First-principles data

Calculations on an In atom (with a share of the trapped electrons; neighbours O at 2.22, 2.22, 2.35 and 2.43 Å; nearest metal Zn at 2.69 Å; 1.93 Å from the defect) at an O vacancy holding one H (charge -1; as H on metal; the missing O was bonded to 1 In and 3 Zn; nearest metals In at 1.9 Å, Zn at 1.9 Å, Zn at 2.3 Å, Zn at 2.4 Å and Zn at 3.6 Å) in amorphous indium zinc oxide with an atomic In:Zn ratio of 1:2 with r2SCAN (remark: not checked against measurements; a learned potential made the glass; it may ionize in a larger cell; metals trap two of the electrons, and in HSE06 such forms are almost never as stable as charge +1; without the cell's charged background, about 0.2 eV higher per unit of positive charge; with the core hole its sign may differ) yield an initial-state In 1s core-level binding energy shift relative to the In average in the defect-free film of 0.16 eV and an initial-state chemical shift of the In 1s XPS binding energy from the same atom's defect-free value of 0.07 eV.